intermediate 2 of the aqueous Si(NH<sub>2</sub>)<sub>2</sub>F-NHSiH<sub>3</sub> + HF<sub>2</sub>⁻ reaction (silicon nitride cluster model, Si–N cleavage), 6 further explicit waters, etchant at 1 mol/L, associative path; at this point: adduct; B3LYP-D4/C-PCM; Si-O bond length (entering group) 1.946 Å; angle between the newly formed bond and the leaving-group bond 172 °